First-principles data

1. PbMg₂SiSb₄ (No. 82), +0.8% (001) biaxial strain: HSE calculated VBM–CBM gap 0.66 eV
2. NaNCO (No. 63): GW (G₀W₀@PBE) calculated minimum direct band gap 8.138 eV
3. BiSbSTeSe (No. 8): SevenNet-0+D3(BJ) (machine-learned potential) Hill shear modulus 13.16 GPa, E_VRH 35.74 GPa, largest normal-mode wavenumber at the simulation cell's Brillouin-zone center 239.4 cm^-1, energy relative to the composition-weighted average of BiSbSTe₂ and BiSbSSe₂ in their C2/m forms -4.909 meV/atom, polycrystalline Poisson's ratio ν (Hill average) 0.358
4. Ge₂Sn₄SiC (No. 38), -0.8% axial strain in the [100] direction: r²SCAN (remark: without LO-TO splitting) highest phonon wavenumber at q = 0 (without LO–TO splitting) 488 cm^-1
5. Ge₂N₂O (No. 44), +1.6% (001) biaxial strain, out-of-plane dimension fixed: LDA calculated minimum direct band gap 2.838 eV
6. Zn₃CdSe₂STe (No. 8): HSE E_form -0.74 eV per atom
7. Mo₃TiS₆Te₂ (No. 156), fixed ZrMo₃S₆Te₂ cell: r2SCAN+D3(BJ) lowest zone-centre optic mode frequency (negative when imaginary) 14.57 cm^-1
8. TiHfO₄ (No. 109), uniaxial strain ∥ [001]: +3.6%, transverse dimensions constant: PET-OMat-S+D3(BJ) (machine-learned potential) (remark: without LO-TO splitting) highest phonon wavenumber at q = 0 (without LO–TO splitting) 766 cm^-1